At the r2SCAN+rVV10 level, a (210)-oriented cubic RbSrCl3 surface (remark: perhaps lowered by a distortion) shows a surface energy of 0.26 J/m2.
At the r2SCAN+rVV10 level, a (211)-oriented Pd2InO4 surface in #88 shows a surface energy of 1.75 J/m2.
At the r2SCAN+rVV10 level, a (-111) slab of Ba(C6H4O2N)(NO3) in #2 shows a surface energy of 0.27 J/m2.
At the r2SCAN level, the (110) surface of Ti5S4 in I4/m shows a surface energy of 0.69 J/m2.